| formula | symmetry | method | energy relative to the P3m1 order with 33% unlike pairs [meV/atom] |
|---|---|---|---|
| AlGaInP3 | #1 | PET-OMAD-S+D3(BJ) (machine-learned potential) | -10.10 |